The (11-20) surface of CsYCdBr6 [P312] (14.3 Å film) was studied in r²SCAN, where its surface energy σ equals 0.2 J m-2.

The (11-20) surface of Mo2CoNiSi2 [R3m] (3.9 Å film) was studied in r2SCAN+rVV10, where its surface energy σ equals 2.3 J m-2.

Within GGA-PBEsol, the (11-20) surface of CsIBr2 [R-3m] (6.4 Å film) is found to have a surface energy σ of 0.1 J m-2.

Within PET-OMAD-S (machine-learned potential), PdRb2SSe(100) surface [Imm2, no. 44] (film thickness 5.6 Å) is found to have a surface energy σ of 0.7 J m-2.

Within BEEF-vdW, the (100) surface of W2RuPt [I4/mmm] (3.9 Å film) (remark: doubtful: it includes the strain energy of another functional's geometry) is found to have a surface energy σ of 3.0 J m-2.

Within GGA-PBEsol, Sn4Co(010) surface [Ccce, no. 68] (film thickness 23.0 Å) is found to have a surface energy σ of 0.6 J m-2.

Within r²SCAN, ordered W0.5Mo0.5Al(110) surface [P4mm, no. 99] (film thickness 11.4 Å) is found to have a surface energy σ of 2.0 J m-2.

Within r2SCAN+D3(BJ)-ATM, In2IrO6(001) surface [Pnnm, no. 58] (film thickness 13.1 Å) is found to have a surface energy σ of 1.6 J m-2.